{"compound": "cluster of 4 Ir atoms on the bare monoclinic WO₃(001) surface", "system": "lowest-energy flat-lying configuration", "method": "r2SCAN+rVV10", "shortest Ir-Ir distance within the cluster [Å]": 2.30, "shortest distance to a surface O atom [Å]": 1.97, "net Bader charge on the cluster [e]": 1.39, "net Hirshfeld spin moment on the cluster [μB]": 3.7, "adhesion energy against the free cluster frozen in this shape (positive if bound) [eV]": 6.53}